First-principles data

## Cu3Ni (space group Pm-3m), (111) surface, 6.1 Å film
r2SCAN+rVV10 results
remark: doubtful: it includes the strain energy of another functional's geometry
surface energy: 2.0 J/m2

## TiV2H4 (space group I41/a)
DFT (PBE) results
formation energy: -0.3 eV atom⁻¹

## Al$_5$GaN$_6$ (space group P31m), Mg$_{Al}$ (site 1 of 2), 1-in-15 replacement
DFT (PBE) results
ΔE$_{sub}$: 3.3 eV

## Ti$_3$ZrO$_8$ (space group I$\bar{4}$2m)
DFT (PBE) results
remark: doubtful: it includes the strain energy of another functional's geometry
mixing enthalpy with respect to P42/nmc ZrO$_2$ and P42/nmc TiO$_2$: -8.516 meV per atom

## L10 NiFe (space group P4/mmm), (110) surface, 5.3 Å film
DFT (PBE) results
N(E) within ~0.2 eV of E$_F$: 1.004 states/eV per atom
max. atomic spin moment m$_s$: 2.971 Bohr magnetons

## Mo$_2$AlKO$_8$ (space group P$\bar{3}$m1)
WC results
theoretical E$_{gap}$: 3.9 eV

## Pd, (001) surface, slab thickness = 5.8 Å
r2SCAN+SOC results
surface energy: 1.7 J/m2
lab value: Pd (fcc, Fm-3m): mean surface energy = 2.1 J/m²

## double perovskite AgCs$_2$SbCl$_6$
DFT (PBEsol) results
remark: doubtful: it includes the strain energy of another functional's geometry
formation energy: -1.3 eV atom⁻¹

## MoTe2 (space group P21/m), As substituting for Te (site 2 of 4), 6.25% As
rVV10 results
N(E) within ~0.4 eV of E$_F$: 0.376 states/eV per atom

## anatase-type SnO$_2$ (space group I4$_1$/amd), (110) surface, slab thickness = 4.3 Å
HSE06@PBE results
theoretical E$_{gap}$: 2.8 eV
lab value: SnO2 (P42/mnm): band gap = 3.5 eV (n-type electrode)

## cristobalite-type BPO4 (space group I-4), neutral P vacancy, 48-atom cell, from the pure elements
DFT (PBE) results
remark: doubtful
defect formation enthalpy ΔH$_f$: 15.4 eV

## GaP
GW (G0W0@PBE) results
theoretical E$_{gap}$: 2.0 eV
lab value: band gap = 2.25 eV (p-type)

## W, Nb$_{W}$, 12.5% Nb doping
r2SCAN meta-GGA results
N(E) within ~0.4 eV of E$_F$: 0.388 states/eV per atom

## Al2NP (space group P3m1), (11-20) surface, 10.5 Å film
HSE06 hybrid DFT results
theoretical lowest direct band-gap energy E$_{dir}$: 1.806 eV

## Mg4P2Se (space group P4/mmm), Cl substituting for Se, 1 in 4
DFT (PBE) results
remark: doubtful: it includes the strain energy of another functional's geometry
ΔE$_{sub}$: -1.0 eV

## Ru2FeSn (space group Fm-3m), (110) surface, 8.7 Å film
r2SCAN meta-GGA results
magnetization M: 1.1 μ_B/atom

## C14 Laves phase TiFe2 (space group P63/mmc), Mo substituting for Fe (site 2 of 2), 4.17% Mo
DFT (PBE) results
remark: doubtful: the average over energy may be far from the value at the Fermi level itself, and can even change the other way
N(E) within ~0.4 eV of E$_F$: 1.150 states/eV per atom

## PtSSe (space group P2$_1$/m), neutral V$_{Se}$, 24 atoms per supercell, pure elements as reference
PBE+D3(BJ) results
defect formation enthalpy ΔH$_f$: 2.2 eV

## Zn$_2$Hg$_3$SeTe$_4$ (space group R3m), (11$\bar{2}$0) surface, slab thickness = 6.6 Å
DFT (PBEsol) results
theoretical E$_{gap}$: 1.1 eV

## ScInO3 (space group R3c)
MACE-MPA-0+D3(BJ) (machine-learned potential) results
atomic volume: 12 Å³/atom

## Fe7NiB4 (space group Amm2)
DFT-LDA results
remark: doubtful: it includes the strain energy of another functional's geometry
formation energy: -0.4 eV atom⁻¹

## TiZrSi$_4$ (space group Amm2), neutral V$_{Zr}$, 30 atoms per supercell
DFT (PBEsol) results
N(E) within ~0.4 eV of E$_F$: 0.270 states/eV per atom

## delafossite InAgO$_2$ (space group R$\bar{3}$m), (11$\bar{2}$0) surface, slab thickness = 4.9 Å
PET-OMat-S (machine-learned potential) results
surface energy: 0.8 J/m2

## WTiC2 (space group P-6m2), (11-20) surface, 7.2 Å film
RPBE results
remark: doubtful: the k-mesh, or the interpolation on it, may be too coarse
N(E) within ~0.2 eV of E$_F$: 0.524 states/eV per atom

## L12-ordered Pt$_3$Ni
DFT (PBE) results
magnetization M: 0.3 μ_B/atom

## NiHfSi$_2$ (space group Pmn2$_1$)
PET-OMat-S (machine-learned potential) results
atomic volume: 14 Å³/atom

## RuB2 (space group Pmmn), (100) surface, 5.7 Å film
r2SCAN+rVV10 results
E$_{vac}$ − E$_F$: 5.1 eV

## Al$_6$P$_3$Sb$_2$As (space group C2)
DFT (PBE) results
remark: doubtful
⟨ε$_∞$⟩: 9.885

## Hf5Te4 (space group I4/m), (001) surface, 7.6 Å film
DFT (PBE) results
average nearest-neighbor distance: 2.886 angstrom
film thickness t from the outermost nuclear positions: 6.369 angstrom
min. internuclear distance: 2.867 angstrom

## CoTe (space group P63/mmc), (11-20) surface, 7.9 Å film
DFT (PBEsol) results
remark: doubtful: it includes the strain energy of another functional's geometry
surface energy: 0.7 J/m2

## NbTaY$_2$O$_8$ (space group P2), neutral V$_{O}$ (site 2 of 4), 24 atoms per supercell, pure elements as reference
DFT (PBE) results
defect formation enthalpy ΔH$_f$: 6.3 eV

## AlGaMn$_2$ (space group Pmmm), (110) surface, slab thickness = 10.9 Å
r2SCAN meta-GGA results
theoretical E$_{gap}$: 0.0 eV